DFT results

Ga2 O4 Zn1 (I4₁/amd, #141), Ag_Ga defect, substituted fraction x = 1/8; WC (remark: doubtful: the moment doesn't fit the electron count, so bands are partly filled on this k-mesh); theoretical maximum bandgap in the neighbourhood of the Fermi energy: 0.416 eV; theoretical E_gap (HOMO-LUMO): 0.000 eV
ordered InP₀.₅As₀.₅ (Cm, #8), As_P⁰ defect (site 1 of 2), 32-atom host supercell; r2SCAN0; theoretical maximum bandgap in the neighbourhood of the Fermi energy: 1.639 eV; theoretical E_gap (HOMO-LUMO): 1.639 eV